compound & symmetry & system & functional & calculated band gap [eV] & measured \\
\hline
Ba2AlSi3 & Imm2 & - & optB88-vdW & 0.00 & - \\
Cu3Au-type MnNi3 & - & -1% strain applied along the [110] axis & TPSS & 0.00 & unstrained MnNi3 (ordered fcc, Pm-3m): band gap 0 eV (metallic, no gap) \\
half-Heusler ScAuSn & #216 & - & mBEEF & 0.24 & - \\
Sn3Se4 & #55 & with the lattice vectors of Pb3Se4 & HSE06 & 0.00 & - \\
Ti3NbC2 & #166 & - & AM05 & 0.00 & - \\
SnPb & P4/mmm & - & LAK & 0.00 & - \\
Sn2TiSe4Te2 & #12 & pressurized to 6 GPa & HSE06+D3(BJ) & 0.00 & - \\
Rb2SrIn & P4/mmm & on the lattice of Ba2SrIn & HISS+SOC & 0.00 & - \\
LaCr2Si2C & #123 & under uniaxial strain of +1% in the [001] direction, other dimensions fixed & r²SCAN+rVV10 & 0.00 & - \\
YIn2AlN4 & I-4 & on the lattice of ScIn2AlN4 & AM05 & 1.46 & - \\
Ti2In & Cmcm & -0.75% biaxial strain in the (001) plane & HSEsol & 0.00 & - \\
PbSn2Te2Se & C2 & - & HSE06 & 0.43 & - \\
La3O4Br & #123 & - & LDA (VWN) & 2.64 & - \\
rock-salt mercury(II) selenide & - & - & r²SCAN+SOC & 0.00 & HgSe (F-43m): band gap 0.0 eV (zero-gap material) \\
ThCr2Si2-type SrCo2Si2 & #139 & - & HSE06 & 0.00 & - \\
Sr2TiSnO6 & I4/m & - & WC & 3.09 & - \\
TiPtPdZn & #119 & with the lattice vectors of ScPtPdZn & optB88-vdW & 0.00 & - \\
Ru2CuAl & #139 & with the lattice vectors of Pt2CuAl & HSE06 & 0.00 & - \\
hexagonal Pd2Ge & #189 & - & PBEsol & 0.00 & - \\
TiTaSb & I4/mmm & +5.4% shear strain between [001] and [110] & HSE06 & 0.00 & - \\
MgCd2BeSe4 & #6 & - & DD-RSH-CAM & 2.80 & - \\
NaAg2BiBrCl5 & #1 & - & GW (G0W0 from r²SCAN) & 4.52 & - \\
Cd2Zn2SSe3 & #156 & - & HSE06 & 1.89 & - \\
Sn3SeS5 & #156 & biaxially strained by +0.75% in the (0001) plane & RS-DDH+SOC & 1.58 & - \\